First-principles data

- (010) Ag1 Sb1 Te2 surface (C2/m), 8.6 Å film: revTPSS (remark: doubtful: it includes the strain energy of another functional's geometry) surface energy γ 0.34 J/m2
- (100) Cd2 Te3 Zn1 surface (C2), 6.7 Å film: r2SCAN+D4 surface energy γ 0.38 J/m2
- (110) pyrite-type MgTe2 surface, 9.9 Å film: PET-OMat-S (machine-learned potential) surface energy γ 0.38 J/m2
- (11-20) As1 Hg1 Sb1 surface (P3m1), 21.8 Å film: GGA-PBEsol surface energy γ 0.43 J/m2
- (100) Cu2 Ga1 La1 Sn1 surface (P4/nmm), 10.9 Å film: HISS (remark: doubtful: it includes the strain energy of another functional's geometry) surface energy γ 1.29 J/m2
- (11-20) Rh1 S2 Te1 surface (R-3m), 5.3 Å film: HSE06 hybrid DFT (remark: doubtful: it includes the strain energy of another functional's geometry) surface energy γ 0.70 J/m2
- (100) Ge1 Ni1 Zr4 surface (I422), 6.5 Å film: r2SCAN meta-GGA surface energy γ 2.09 J/m2
- (010) Ga5 Ni1 Sc6 surface (Cmmm), 6.9 Å film: r2SCAN meta-GGA surface energy γ 1.26 J/m2